Computed values

Calculations on SrNiF6 in R-3 with DD-RSH-CAM yield a computed smallest direct gap of 8.284 eV. With HSEsol, we obtain for Zr₂CN in Pmma, #51 a computed band gap of 0.0 eV. Calculations on Zr₂Hf₃Sc in P6̄2m, #189 with rev-vdW-DF2 yield a formation energy of 0.0 eV per atom. Calculations on Mn3RuSn8 in P422 with MS2 (remark: doubtful: it includes the strain energy of another functional's geometry) yield an energy of mixing from MnSn2 and RuSn2 in the I4/mcm structure of -34.43 meV/atom. Calculations on tungsten(IV) oxide in Fm3̄m, #225 ((001) plane strained biaxially by -0.5%) with PBEsol yield a lowest optical phonon at the zone centre (negative if imaginary) of -181.2 cm⁻¹. With rVV10, we obtain for AlPSiS in P3m1, #156 a bulk modulus of 39 GPa. With LDA, we obtain for Al₆AsP₃Sb₂ in P1, #1 (remark: doubtful: it includes the strain energy of another functional's geometry) a formation energy of -0.4 eV per atom. Calculations on Ge₂Pb₇C in R3m, #160 with HSE06 yield a computed band gap of 0.0 eV. Calculations on Zr₂HfS₂Se₄ in P3m1, #156 with rVV10 yield a bulk modulus of 37 GPa. With SCAN+rVV10, we obtain for Ag₃Zn₃Pt₂La₄ in Fmm2, #42 a formation energy of -0.7 eV per atom. With PET-MAD-S 1.6 (machine-learned potential), we obtain for WHg₂MgN₄ in I4̄2m, #121 (remark: without LO-TO splitting) a highest zone-center phonon of 848 cm⁻¹. With WC, we obtain for Al₂CuLiO₄ in R3̄m, #166 (superlattice with a 1 + 1 repeat) an electron effective mass of 0.53 electron masses.